DFT results

| Crystal | Symmetry | System | Theory | Remark | Density of states within about 0.2 eV of the Fermi level [states/eV per atom] |
|---|---|---|---|---|---|
| tetragonal In | I41/amd | - | r²SCAN | - | 0.538 |
| rhombohedral TaNbW5Mo intermetallic | R3m | -0.8% biaxial strain in the (0001) plane | r²SCAN | doubtful | 0.361 |